In the lab, Co (Fm-3m) shows a saturation moment per atom of 1.75 μB (fcc). With DFT (PBE), we obtain for beta-Co a net magnetic moment μ of 1.6 μ_B/atom.
With DFT-LDA, we obtain for trigonal Ca1 Mn2 Sb2 in P-3m1, No. 164 a net magnetic moment μ of 0.0 μ_B/atom.